Calculations on ordered In0.5Ga1.5O3 (P-1) with r2SCAN shifted to the HSE06 gap yield a photon energy hν at the 1 per micron onset of direct absorption of 3.86 eV, a calculated E_onset − E_g of 0.09 eV, a photon energy hν at the 10 per micron onset of direct absorption of 4.99 eV, an absorption coefficient at 589 nm from direct transitions of 0.00 per μm and a photovoltaic efficiency limit of a 0.5 μm film from direct optical transitions of 0.2 %. Calculations on Rb3PuP2O8 (C2/m) with r2SCAN shifted to the HSE06 gap yield a photon energy hν at the 1 per micron onset of direct absorption of 4.16 eV, a calculated E_onset − E_g of 0.30 eV, a photon energy hν at the 10 per micron onset of direct absorption of 6.40 eV, an absorption coefficient at 589 nm from direct transitions of 0.00 per μm and a photovoltaic efficiency limit of a 0.5 μm film from direct optical transitions of 0.0 %. Calculations on Sr3Cs4Br10 (I4/mmm) with r2SCAN+rVV10 shifted to the HSE06 gap yield a photon energy hν at the 1 per micron onset of direct absorption of 5.62 eV, a calculated E_onset − E_g of 0.18 eV, a photon energy hν at the 10 per micron onset of direct absorption of 6.51 eV, an absorption coefficient at 589 nm from direct transitions of 0.00 per μm and a photovoltaic efficiency limit of a 0.5 μm film from direct optical transitions of 0.0 %. With r2SCAN+rVV10 shifted to the HSE06 gap, we obtain for RbTmSnBr6 (P312) (remark: 4f levels left out) a photon energy hν at the 1 per micron onset of direct absorption of 4.26 eV, a calculated E_onset − E_g of 0.00 eV, a photon energy hν at the 10 per micron onset of direct absorption of 4.37 eV, an absorption coefficient at 589 nm from direct transitions of 0.00 per μm and a photovoltaic efficiency limit of a 0.5 μm film from direct optical transitions of 0.0 %. Calculations on NaUO3Cl (P21/m) with r2SCAN+rVV10 shifted to the HSE06 gap yield a photon energy hν at the 1 per micron onset of direct absorption of 3.89 eV, a calculated E_onset − E_g of 0.11 eV, a photon energy hν at the 10 per micron onset of direct absorption of 4.11 eV, an absorption coefficient at 589 nm from direct transitions of 0.00 per μm and a photovoltaic efficiency limit of a 0.5 μm film from direct optical transitions of 0.1 %. Calculations on Cs3KTl2Br6 (C2/m) with r2SCAN+rVV10 shifted to the HSE06 gap yield a photon energy hν at the 1 per micron onset of direct absorption of 4.63 eV, a calculated E_onset − E_g of 0.22 eV, a photon energy hν at the 10 per micron onset of direct absorption of 5.02 eV, an absorption coefficient at 589 nm from direct transitions of 0.00 per μm and a photovoltaic efficiency limit of a 0.5 μm film from direct optical transitions of 0.0 %. With r2SCAN shifted to the HSE06 gap, we obtain for RbMgH3 (R-3m) a photon energy hν at the 1 per micron onset of direct absorption of 4.81 eV, a calculated E_onset − E_g of 0.98 eV, a photon energy hν at the 10 per micron onset of direct absorption of 5.61 eV, an absorption coefficient at 589 nm from direct transitions of 0.00 per μm and a photovoltaic efficiency limit of a 0.5 μm film from direct optical transitions of 0.0 %. With r2SCAN shifted to the HSE06 gap, we obtain for CaScO(BO3) (Pnma) a photon energy hν at the 1 per micron onset of direct absorption of 6.39 eV, a calculated E_onset − E_g of 0.20 eV, a photon energy hν at the 10 per micron onset of direct absorption of 6.73 eV, an absorption coefficient at 589 nm from direct transitions of 0.00 per μm and a photovoltaic efficiency limit of a 0.5 μm film from direct optical transitions of 0.0 %.